First-principles data

TlZnPuS3 (space group #63); r2SCAN+rVV10 shifted to the HSE06 gap; computed onset above band gap: 0.67 eV; onset of direct absorption at 10 per μm: 3.07 eV; direct absorption at 589 nm: 0.00 per μm; efficiency of an ideal solar cell 0.5 μm thick by direct absorption: 6.8 %
CeAgPa2O8 (space group #22); r2SCAN shifted to the HSE06 gap; computed onset above band gap: 0.22 eV; onset of direct absorption at 10 per μm: 2.09 eV; efficiency of an ideal solar cell 0.5 μm thick by direct absorption: 12.5 %
Tl2BaTcBr8 (space group #10); r2SCAN+rVV10 shifted to the HSE06 gap; computed onset above band gap: 0.19 eV; onset of direct absorption at 10 per μm: 2.19 eV; direct absorption at 589 nm: 7.5 per μm; efficiency of an ideal solar cell 0.5 μm thick by direct absorption: 21.0 %
YAgSnS3 (space group Pnma); r2SCAN shifted to the HSE06 gap; computed onset above band gap: 0.06 eV; onset of direct absorption at 10 per μm: 2.67 eV; direct absorption at 589 nm: 3.0 per μm; efficiency of an ideal solar cell 0.5 μm thick by direct absorption: 22.7 %
KCrHfS4 (space group #10); r2SCAN shifted to the HSE06 gap; computed onset above band gap: 0.19 eV; onset of direct absorption at 10 per μm: 2.65 eV; direct absorption at 589 nm: 0.00 per μm; efficiency of an ideal solar cell 0.5 μm thick by direct absorption: 14.0 %
BaLu2Se4 (space group #62); r2SCAN+rVV10 shifted to the HSE06 gap; computed onset above band gap: 0.92 eV; onset of direct absorption at 10 per μm: 3.64 eV; direct absorption at 589 nm: 0.00 per μm; efficiency of an ideal solar cell 0.5 μm thick by direct absorption: 5.1 %
Ra2H2Po (space group #139); r2SCAN shifted to the HSE06 gap + SOC; computed onset above band gap: 0.29 eV; onset of direct absorption at 10 per μm: 3.01 eV; direct absorption at 589 nm: 2.4 per μm; efficiency of an ideal solar cell 0.5 μm thick by direct absorption: 21.6 %
HgCd2S3 (space group #9); r2SCAN+rVV10 shifted to the HSE06 gap; computed onset above band gap: 0.02 eV; onset of direct absorption at 10 per μm: 2.74 eV; direct absorption at 589 nm: 6.4 per μm; efficiency of an ideal solar cell 0.5 μm thick by direct absorption: 30.7 %
ZnOs2O6 (space group #136); r2SCAN shifted to the HSE06 gap; computed onset above band gap: 0.00 eV; onset of direct absorption at 10 per μm: 1.56 eV; direct absorption at 589 nm: 28 per μm; efficiency of an ideal solar cell 0.5 μm thick by direct absorption: 32.1 %
KAgBeF5 (space group C2/c); r2SCAN shifted to the HSE06 gap; computed onset above band gap: 0.09 eV; onset of direct absorption at 10 per μm: 3.04 eV; direct absorption at 589 nm: 0.00 per μm; efficiency of an ideal solar cell 0.5 μm thick by direct absorption: 3.7 %
Y6MnSi2S14 (space group P3); r2SCAN shifted to the HSE06 gap; computed onset above band gap: 0.15 eV; onset of direct absorption at 10 per μm: 3.78 eV; direct absorption at 589 nm: 0.00 per μm; efficiency of an ideal solar cell 0.5 μm thick by direct absorption: 8.1 %
K3Ag3Bi2 (space group #166); r2SCAN shifted to the HSE06 gap + SOC; computed onset above band gap: 0.05 eV; onset of direct absorption at 10 per μm: 1.86 eV; direct absorption at 589 nm: 31 per μm; efficiency of an ideal solar cell 0.5 μm thick by direct absorption: 31.0 %
trigonal Mg3Sb2; r2SCAN+rVV10 shifted to the HSE06 gap; computed onset above band gap: 1.30 eV; onset of direct absorption at 10 per μm: 2.11 eV; direct absorption at 589 nm: 9.9 per μm; efficiency of an ideal solar cell 0.5 μm thick by direct absorption: 4.9 %
CsCuUSe3 (space group Cmcm); r2SCAN+rVV10 shifted to the HSE06 gap; computed onset above band gap: 0.24 eV; onset of direct absorption at 10 per μm: 2.46 eV; direct absorption at 589 nm: 0.00 per μm; efficiency of an ideal solar cell 0.5 μm thick by direct absorption: 14.0 %
Ca2ThPuN4 (space group P2/m); r2SCAN shifted to the HSE06 gap; computed onset above band gap: 0.07 eV; onset of direct absorption at 10 per μm: 2.11 eV; direct absorption at 589 nm: 9.2 per μm; efficiency of an ideal solar cell 0.5 μm thick by direct absorption: 26.2 %
HoBi2O4Cl (space group P4/mmm); r2SCAN shifted to the HSE06 gap (remark: 4f levels left out); computed onset above band gap: 0.49 eV; onset of direct absorption at 10 per μm: 4.63 eV; direct absorption at 589 nm: 0.00 per μm; efficiency of an ideal solar cell 0.5 μm thick by direct absorption: 4.4 %
GdCdSbO (space group P4/nmm); r2SCAN shifted to the HSE06 gap; computed onset above band gap: 0.72 eV; onset of direct absorption at 10 per μm: 2.06 eV; direct absorption at 589 nm: 9.6 per μm; efficiency of an ideal solar cell 0.5 μm thick by direct absorption: 14.1 %
CaV4O8 (space group #12); r2SCAN+U shifted to the HSE06 gap; computed onset above band gap: 0.00 eV; onset of direct absorption at 10 per μm: 1.87 eV; direct absorption at 589 nm: 12 per μm; efficiency of an ideal solar cell 0.5 μm thick by direct absorption: 27.0 %
MnUSe3 (space group #63); r2SCAN shifted to the HSE06 gap; computed onset above band gap: 0.34 eV; onset of direct absorption at 10 per μm: 1.62 eV; direct absorption at 589 nm: 21 per μm; efficiency of an ideal solar cell 0.5 μm thick by direct absorption: 22.8 %
BaPbSn2Se4 (space group #10); r2SCAN+rVV10 shifted to the HSE06 gap; computed onset above band gap: 0.26 eV; onset of direct absorption at 10 per μm: 1.71 eV; direct absorption at 589 nm: 29 per μm; efficiency of an ideal solar cell 0.5 μm thick by direct absorption: 21.0 %
K3Pm3ThSe8 (space group R-3m); r2SCAN+rVV10 shifted to the HSE06 gap (remark: 4f levels left out); computed onset above band gap: 0.40 eV; onset of direct absorption at 10 per μm: 3.35 eV; direct absorption at 589 nm: 0.00 per μm; efficiency of an ideal solar cell 0.5 μm thick by direct absorption: 3.1 %
Li7Nb8O24 (space group P1); r2SCAN shifted to the HSE06 gap; computed onset above band gap: 0.09 eV; onset of direct absorption at 10 per μm: 5.30 eV; direct absorption at 589 nm: 0.00 per μm; efficiency of an ideal solar cell 0.5 μm thick by direct absorption: 16.8 %
LiTlZrSe3 (space group #11); r2SCAN+rVV10 shifted to the HSE06 gap; computed onset above band gap: 0.34 eV; onset of direct absorption at 10 per μm: 2.11 eV; direct absorption at 589 nm: 9.4 per μm; efficiency of an ideal solar cell 0.5 μm thick by direct absorption: 23.6 %
KNd3Te8 (space group #14); r2SCAN+rVV10 shifted to the HSE06 gap (remark: 4f levels left out); computed onset above band gap: 0.17 eV; onset of direct absorption at 10 per μm: 1.14 eV; direct absorption at 589 nm: 53 per μm; efficiency of an ideal solar cell 0.5 μm thick by direct absorption: 25.3 %